{"formula": "β-Si3N4(0001) with NH2 and NH coverages of 6.0 and 6.0 nm⁻²", "case": "recoil ejection of Si(NH2) from the surface, whole Si(NH2) group kicked along the outward surface normal, 3 Si–N bonds to the surface, group's Si atom 2.27 Å below the topmost atom, 1.50 nm² cell, 0 K", "xc": "r2SCAN", "mean length of its Si-N bonds to the surface (before the kick) [Å]": 1.72, "Si-N bond length within the group (before the kick) [Å]": 1.73, "mean N-H bond length within the group (before the kick) [Å]": 1.01, "total QTAIM charge of the group prior to recoil [e]": 2.31, "Bader charge on the kicked Si atom before the kick [e]": 3.08, "pre-recoil average Bader net charge of the nitrogen atoms bonded to it [e]": -2.21}